According to PBEsol, InGaP₂ (space group No. 156) ((0001) in-plane biaxial strain of +1.6%) has an energy relative to the unstrained structure of 5.363 meV per atom and an avg. in-plane stress (+ = tension) of 2.389 GPa.

According to PET-OMat-S (machine-learned potential), Hf₄C₃N (space group No. 166) ((11-20) in-plane biaxial strain of -1.2%) has an energy relative to the unstrained structure of 5.934 meV per atom and an avg. in-plane stress (+ = tension) of -6.562 GPa.

According to PBE, CdHgTe₂ (space group No. 160) (+4.5% [0001] uniaxial strain) has an energy relative to the unstrained structure of 10.63 meV per atom and a uniaxial stress σ (positive in tension) of 2.073 GPa.

According to SevenNet-l3i5 (machine-learned potential), Rb₃K₃Au₂O₂ (space group No. 115) (-2.4% [110] uniaxial strain) has an energy relative to the unstrained structure of 1.391 meV per atom and a uniaxial stress σ (positive in tension) of -0.564 GPa.

According to SevenNet-0 (machine-learned potential), BaPbTi₂O₆ (space group No. 25) (+2% [001] uniaxial strain) (remark: doubtful: it relaxed to a cell whose proportions differ from the given one's by over 8%) has an energy relative to the unstrained structure of 0.134 meV per atom and a uniaxial stress σ (positive in tension) of 0.148 GPa.

At the MACE-MPA-0+D3(BJ) (machine-learned potential) level, InSbSe3 (space group R3m) (-0.75% biaxial strain in the (0001) plane) shows an energy relative to the unstrained structure of 0.842 meV per atom and an avg. in-plane stress (+ = tension) of -0.715 GPa.

At the SevenNet-l3i5 (machine-learned potential) level, TiHfCN (space group P4/mmm) (-2.4% biaxial strain in the (100) plane) shows an energy relative to the unstrained structure of 24.38 meV per atom and an avg. in-plane stress (+ = tension) of -15.09 GPa.

According to PET-OMat-S (machine-learned potential), GeSc₂Se₂Te₂ (space group No. 119) ((001) in-plane biaxial strain of -3.6%) has an energy relative to the unstrained structure of 34.11 meV per atom and an avg. in-plane stress (+ = tension) of -6.291 GPa.

At the EAM (force field) level, Fe3CoPdNi (space group Cm) (-1.2% uniaxial strain along [001]) shows an energy relative to the unstrained structure of 0.589 meV per atom and a uniaxial stress σ (positive in tension) of -1.328 GPa.

According to GFN1-xTB (tight binding), wurtzite boron phosphide ((0001) in-plane biaxial strain of -2%) has an energy relative to the unstrained structure of 13.44 meV per atom and an avg. in-plane stress (+ = tension) of -9.334 GPa.

At the LDA level, a nanosheet of Sc₂Ge₂Se₅ (in-plane εxx = εyy = +2%) shows an energy relative to the unstrained structure of 5.823 meV per atom and a mean in-plane stress (σxx + σyy)/2 (negative in compression) of 3.401 N/m.

According to PET-OMAD-S+D3(BJ) (machine-learned potential), MgSnO₂ (space group No. 74) (-2.4% [010] uniaxial strain) has an energy relative to the unstrained structure of 5.855 meV per atom and a uniaxial stress σ (positive in tension) of -5.042 GPa.

According to MACE-MPA-0 (machine-learned potential), KInClBr (space group P4mm) (-1% biaxial strain in the (100) plane) has an energy relative to the unstrained structure of 0.704 meV per atom and an avg. in-plane stress (+ = tension) of -0.377 GPa.

At the PBE+D3(BJ) level, MoSeTe (space group P-6m2) (+0.5% biaxial strain in the (0001) plane) shows an energy relative to the unstrained structure of 0.527 meV per atom and an avg. in-plane stress (+ = tension) of 0.932 GPa.

According to PBE, pilsenite (Bi₄Te₃) (space group No. 166) ((0001) in-plane biaxial strain of +1.5%) has an energy relative to the unstrained structure of 2.853 meV per atom and an avg. in-plane stress (+ = tension) of 0.840 GPa.

At the SevenNet-l3i5 (machine-learned potential) level, Mg₄SnGeSi₂O₁₂ (space group No. 1) ((100) in-plane biaxial strain of +2%) shows an energy relative to the unstrained structure of 4.071 meV per atom and an avg. in-plane stress (+ = tension) of 2.553 GPa.